Within DFT (PBEsol), tetragonal Zr₂PbSrO₆ (space group P4/mmm, #123) (keeping the SrCaZr₂O₆ lattice) (remark: doubtful) is found to have a directionally averaged hole effective mass (harmonic mean) of 1.583 m_0.

Li2AuIn (space group F-43m) (at 5 GPa) was studied in r2SCAN meta-GGA, where its average DOS within approximately ±0.2 eV of the Fermi level equals 0.276 states/eV per atom and its Fermi-surface average of vF equals 11.53 10⁵ m/s.

Within DFT (PBE), orthorhombic FeDyGe (space group Pnma, #62) is found to have a formation energy from the elements of -0.51 eV per atom.

TaWAl6 (space group P4/mmm) was studied in PET-OMat-S (machine-learned potential) (remark: without LO-TO splitting), where its highest-frequency Γ mode without LO–TO splitting equals 340 cm-1.